[r2SCAN] hexagonal Ti2SiN in P63/mmc: plasma frequency = 4.93 eV, √⟨v_F²⟩ = 6.01 ×10⁵ m/s, product of resistivity and mean free path = 13.0 ×10⁻¹⁶ Ω m², smallest intraband plasma frequency = 2.71 eV, ω_p,max = 5.72 eV, ρλ product along the best axis = 9.75 ×10⁻¹⁶ Ω m²
[r2SCAN] monoclinic TaNb2W in P2/m: plasma frequency = 7.32 eV, √⟨v_F²⟩ = 5.90 ×10⁵ m/s, product of resistivity and mean free path = 5.88 ×10⁻¹⁶ Ω m², smallest intraband plasma frequency = 6.81 eV, ω_p,max = 8.16 eV, ρλ product along the best axis = 4.77 ×10⁻¹⁶ Ω m²
[r2SCAN] Pd8Sn2Te in I4/mmm: plasma frequency = 4.49 eV, √⟨v_F²⟩ = 5.77 ×10⁵ m/s, product of resistivity and mean free path = 15.6 ×10⁻¹⁶ Ω m², smallest intraband plasma frequency = 4.21 eV, ω_p,max = 5.02 eV, ρλ product along the best axis = 14.2 ×10⁻¹⁶ Ω m²
[r2SCAN+rVV10] rhombohedral Ti2AsSe2 in R-3m: plasma frequency = 3.08 eV, √⟨v_F²⟩ = 3.86 ×10⁵ m/s, product of resistivity and mean free path = 21.1 ×10⁻¹⁶ Ω m², smallest intraband plasma frequency = 1.50 eV, ω_p,max = 3.62 eV, ρλ product along the best axis = 15.5 ×10⁻¹⁶ Ω m²